Task: estimate the r²SCAN+D3(BJ) result for BiSbSe2S (space group R3m) (remark: doubtful: it includes the strain energy of another functional's geometry).
Answer: mixing enthalpy with respect to R3m BiSbS3 and R3m BiSbSe3 15.20 meV per atom